DFT results

compound & case & method & remark & s-orbital spin population in the atom's PAW sphere [electrons] & n$_p$↑ − n$_p$↓ within the atomic PAW sphere [electrons] \\
\hline
low-density non-crystalline InGaZnO$_4$ (mass density 5.24 g/cm³) & O atom (neighbours Zn at 1.98 Å (which has 4 O), Zn at 1.99 Å (4 O), In at 2.20 Å (3 O), In at 2.30 Å (6 O); 5.43 Å from the defect) at an O vacancy holding one H (charge 0; as H on metal; the missing O was bonded to 2 Ga and 1 Zn; nearest metals Zn at 1.8 Å, Ga at 2.0 Å, Ga at 2.8 Å, Ga at 3.7 Å and Ga at 4.0 Å) & LAK on r²SCAN geometries & a learned potential made the glass; this form is never the stable one in HSE06 & 0.008 & 0.062 \\